When tetragonal Ta$_2$NbPt (space group P4/mmm) is calculated with r²SCAN-L, the E$_{form}$ is -0.31 eV per atom.
We ran r²SCAN0 on Ga2B2P3Sb (space group R3m) and found that its computed smallest valence-to-conduction band gap at the same k-point is 2.231 eV.